| Formula | Space group | Case | Theory | Interatomic distance of the Be-Be neighbours stretched most by the load at 0% strain in shear [Å] | Interatomic distance of the Be-Be neighbours stretched most by the load at 1.4% strain in shear [Å] | Interatomic distance of the Be-Be neighbours stretched most by the load at 3.5% strain in shear [Å] | Interatomic distance of the Be-Be neighbours stretched most by the load at 7% strain in shear [Å] | Interatomic distance of the Be-Be neighbours stretched most by the load at 10.5% strain in shear [Å] | Interatomic distance of the Be-Be neighbours stretched most by the load at 12.2% strain in shear [Å] |
|---|---|---|---|---|---|---|---|---|---|
| Be | P63/mmc | in shear on (10-10) along [-12-10], other stresses relaxed | r²SCAN | 2.263 | 2.277 | 2.301 | 2.345 | 2.393 | 2.419 |